## [WO2(C2H4O2)(OH)(H2O)]⁻(aq), distorted octahedral, singlet, ligand bound by 2 alcohol O; ligand, in any protonation state: ethylene glycol
B3LYP-D4/C-PCM with no outer waters results
shortest bond length from W to the ligand's alcohol O: 1.969 Å
longest bond length from W to the ligand's alcohol O: 2.041 Å
shortest W=O bond length: 1.751 Å
longest W=O bond length: 1.766 Å
d(W–OH): 1.960 Å
W–OH2 bond length: 2.585 Å